wurtzite aluminum nitride (#186), beryllium-lithium pair (Be(Al)–Li(Al)), charge -1, spin 1, about C1 symmetry, nucleus: Al with 4 N at 1.85 to 1.92 Å, 3.09 Å from the atom with the most spin | hybrid DFT (HSE06) (remark: the sign means little, as η is near 1) | ²⁷Al nuclear quadrupole coupling constant (NQCC) 6.52 MHz | asymmetry of the EFG tensor 0.95
alpha-Al2O3 (R-3c), Co on Al's site, charge -1, spin 3/2, about C3 symmetry, nucleus: Al with 6 O at 1.86 to 1.98 Å, 3.44 Å from the atom with the most spin, mean of 3 alike | DD-PBE0 on HSE06 geometries | ²⁷Al nuclear quadrupole coupling constant (NQCC) -4.46 MHz | Voronoi spin population of the atom 0.001 electrons